Computed values

At the rev-vdW-DF2 level, SiHCl₂ on the Si-terminated (111) surface of CoSi₂ precovered with 9.0 Cl/nm² (1.12 nm² cell) (remark: may include a further rebuilding of the surface) shows a net Bader charge on the adsorbate of -0.06 e, a work function change on adsorption of -0.27 eV and a highest harmonic wavenumber of the adsorbate of 2121 cm-1.
At the PBEsol on HSE06 geometries level, a S-for-N substitution (SN) in AlN (aluminum nitride) (charge 0, spin 1/2, about Cs symmetry, nucleus: Al with 4 N at 1.90 to 1.93 Å, 2.66 Å from the atom with the most spin, mean of 2 alike) (remark: the isotropic part lacks core polarization) shows an isotropic ²⁷Al hyperfine coupling a of 21.0 MHz and an axial ²⁷Al hyperfine coupling b (A∥ = a + 2b) of 7.51 MHz.
At the RPBE//r2SCAN+rVV10 level, the reaction GeH3(g) + H* → GeH4(g) (abstraction by a radical) at a surface Ge atom on Ge(110) surface covered with adsorbed hydrogen (1.36 nm² cell) (remark: r2SCAN+rVV10 missed its lab check on barriers; no saddle was found) shows an overall barrier (largest rise from any state to a later one, desorption included) of 0.00 eV.
At the r2SCAN on HSE06 geometries level, Zn on C's site in C in Fd-3m (charge -1, spin 1/2, about C3v symmetry, nucleus: C with 3 C at 1.49 Å and 1 Zn at 1.85 Å, with the most spin) shows a net spin on the atom (in its Voronoi cell) of 0.405 electrons.
According to HSE06 on r2SCAN geometries, substitutional Bi on the Si site at a perfect 60° dislocation in Si (silicon) in Fd3̄m, no. 227 (Burgers vector 1/2⟨110⟩, line along ⟨110⟩, glide plane (111), core structure: glide set, with a 5/7 ring and its core atoms paired along the line, one defect per 15.4 Å of line) (remark: the same calculation in r2SCAN missed its lab check) has a binding energy to the dislocation (positive if they attract, charge +1) of 0.76 eV.
According to DFT (r2SCAN), an O atom (bonded to 2 Ga and 1 Zn; 3.99 Å from the defect) at interstitial H (charge -1; as a hydroxyl; nearest metals Ga at 2.5 Å, Ga at 2.5 Å, Ga at 2.6 Å, Ga at 3.0 Å and Ga at 3.1 Å) in amorphous Ga-Zn-O with Ga:Zn = 2:1 (remark: such values missed their lab check; a learned potential made the glass; metals trap two of the electrons; includes a lasting rearrangement of the glass) has a quadrupole coupling C_Q of ¹⁷O of 4.75 MHz and a field-gradient asymmetry η of 0.72.
According to HSE06 ΔSCF on r2SCAN+rVV10 geometries, a C atom (in C4H10Ga; bonded to 3 H and C; C-C 1.53 Å) of the adsorbed product of the step O-H* + GaEt3 → O-GaEt2* + C2H6 on hydroxylated β-Ga2O3(010), with 5.8 terminal OH and 5.8 bridging OH per nm² (coverage 0.73 per nm²) (remark: not checked against measurements; the product may have lower forms) has a core-level C 1s binding-energy shift (relative to C bonded to 3 H and C in gaseous GaEt3) of -0.40 eV.
According to CCSD(T)//ωB97X-D3(BJ), the gas-phase dissociative ionization e⁻ + GaCl(NEt2) → Ga(NEt2) + Cl⁺ + 2 e⁻ (remark: not checked against measurements) has a thermochemical threshold energy at 0 K of 15.34 eV.
At the ωB97M-V/C-PCM//B3LYP-D4 level, the aqueous oxidation of the Si-H bond of SiH(GeH3)2-H (a cluster model of SiGe) by H2SO5 (3 further explicit waters, etchant at 1 mol/L, its parts already together, one-step oxidation) (remark: this method missed its lab check; the change with temperature is unreliable; B3LYP-D4 and ωB97M-V disagree, so the saddle may be misplaced; probably too high, as this functional overestimates saddles with a long O-O bond) shows a log10 of the Eyring rate per bond in s⁻¹ (80 °C, 1 mol/L of preassociated etchant) of -13.1 and a log10 of the Eyring rate per bond in s⁻¹ (130 °C, 1 mol/L of preassociated etchant) of -10.9.
According to DFT (r2SCAN), grain-boundary Ar in bcc Mo, S3 (111)[11̄0] symmetric tilt boundary (one solute atom per 0.69 nm²) (remark: this method missed its lab check) has a segregation energy from a substitutional site in bulk Mo (negative if bound) (most stable site) of -1.91 eV.
According to RPBE//r2SCAN+rVV10, a neutral Mg atom on Al's site in AlSb(110) clean surface (1.61 nm² cell) (remark: r2SCAN+rVV10 missed its lab check) has a segregation energy from the sixth atomic layer to the top atomic layer (negative if favourable) of -0.27 eV, a segregation energy from the sixth atomic layer to the second atomic layer (negative if favourable) of -0.15 eV, a segregation energy from the sixth atomic layer to the third atomic layer (negative if favourable) of 0.01 eV and a segregation energy from the sixth atomic layer to the fourth atomic layer (negative if favourable) of -0.01 eV.
According to harmonic transition-state theory on optB88-vdW//rev-vdW-DF2, dissociation of adsorbed AlH(CH₃)₂ into adsorbed AlH(CH₃) and CH₃ on the (101) surface of θ-CuAl₂, Al/Cu-terminated (remark: the same calculation in rev-vdW-DF2 missed its lab check on barriers; it probably has a faster way to split) has a log10 of the forward rate constant in s⁻¹ (200 °C) of 8.8, a log10 of the forward rate constant in s⁻¹ (300 °C) of 9.4, a log10 of the forward rate constant in s⁻¹ (400 °C) of 9.8, a log10 of the backward rate constant in s⁻¹ (300 °C, per site at unit coverages) of 9.2 and a log10 of the reaction probability per collision from the gas (300 °C) of 0.0.
According to PBEsol on HSE06 geometries, a Pt-for-Hf substitution (PtHf) in ordered Hf₀.₅Zr₀.₅O₂ in Pc, no. 7 (polar orthorhombic phase, Hf and Zr in alternate (001) planes, charge +1, spin 1/2, about C1 symmetry, nucleus: Zr with 7 O at 2.01 to 2.38 Å, 2.38 Å from the atom with the most spin) has a net spin on the atom (in its Voronoi cell) of -0.005 electrons.
At the LAK on r2SCAN geometries level, 4H-SiC (P63mc) doped with 7.6×10²⁰ cm⁻³ Cd (1.56% of the C sublattice) (periodic array of neutral dopants, site beside 4 Si (hexagonal), at the undoped r2SCAN lattice, site symmetry 3m, no spin-orbit coupling) (remark: not checked against measurements; other states lie between the host-like edges) shows a theoretical change in the band gap on doping (between the host-like band edges) of 0.134 eV.
At the level of a collision-limit estimate on ωB97M-V//PBE0-D3(BJ), the gas-phase reaction WOF4(NCMe) → WOF4 + MeCN (NCMe: acetonitrile) (remark: not checked against measurements) shows a log10 of an upper bound on the high-pressure rate constant in s⁻¹ (200 °C) of 9.1, a log10 of an upper bound on the high-pressure rate constant in s⁻¹ (300 °C) of 10.5 and a log10 of an upper bound on the high-pressure rate constant in s⁻¹ (400 °C) of 11.5.
According to r2SCAN on r2SCAN+rVV10 geometries, an N atom (in a molecule with no bond to the surface; bonded to 2 C and Hf; accepting an H bond from N; one of 4 alike) of intact adsorbed Hf(NMe2)4 on β-Si3N4(0001) with 6.0 NH2 and 6.0 NH per nm² (coverage 0.67 per nm²) has a Bader charge of N (ground state) of -1.30 e, a Bader charge of N (with the core hole, counting its charge) of -1.20 e, an adsorbate's gain of Bader electrons with the core hole (which overstates the charge transfer) of 0.07 and a range of the initial-state N 1s shifts over the like atoms (highest less lowest) of 0.40 eV.